YFe₃ (space group R3̄m), biaxially strained by +1.6% in the (0001) plane; GGA-PBE; lattice constant a 5.171 Å; lattice constant c 24.02 Å; density 6.890 g/cm³; mean distance to the nearest neighbour 2.586 Å; shortest distance from Fe to its first shell of neighbours 2.446 Å; longest distance from Fe to its first shell of neighbours 2.597 Å [observed: unstrained YFe3 (PuNi3 type, R-3m): a = 5.133, c = 24.6 Å]
Te3O4 (space group Pmmm), at 2 GPa; PBE+D3(BJ); lattice constant a 5.443 Å; lattice constant b 6.285 Å; lattice constant c 8.447 Å; density 5.135 g/cm³; mean distance to the nearest neighbour 2.077 Å; shortest distance from Te to its first shell of neighbours 1.988 Å
Al₆PAs₃Sb₂ (space group P3m1), biaxially strained by +1.6% in the (101̄0) plane; GGA-PBE; lattice constant c 20.77 Å; density 3.555 g/cm³; mean distance to the nearest neighbour 2.515 Å; shortest distance from Al to its first shell of neighbours 2.420 Å; longest distance from Al to its first shell of neighbours 2.725 Å; strain normal to the (10-10) plane -0.941 %
SiGe (space group P6̄m2); GFN1-xTB (tight binding); elastic Debye temperature 378.5 K
elpasolite Rb₂KScF₆; GGA-PBEsol; mean electron effective mass 0.52 electron masses
Ba3Cr2O6 (space group I4/mmm); PBE+U; largest spin moment on one atom 2.920 μB
Zn₄SSeTe₂ (space group P3m1); GGA-PBE; formation energy -0.56 eV per atom
GePbCSn (space group Pmm2); GGA-PBE; formation energy 0.80 eV per atom
nickel (space group I4/mmm); AM05; net magnetic moment 0.60 μB per atom [observed: Ni (Fm-3m): saturation moment per atom = 0.6 μB (bulk value)]
W₃MoSSe₇ (space group P3m1); LDA; mean electron effective mass 0.46 electron masses
Mg₂Ag₃In₃ (space group P6̄m2), biaxially strained by -1.2% in the (0001) plane; GGA-PBE; volume 20.6 Å³ per atom
NbW2Mo3 (space group C2/m), -0.8% biaxial strain in the (010) plane; GGA-PBEsol; density of states within about 0.2 eV of the Fermi level 0.463 states/eV per atom; energy relative to the unstrained cell 2.998 meV/atom; mean in-plane stress, positive in tension -3.744 GPa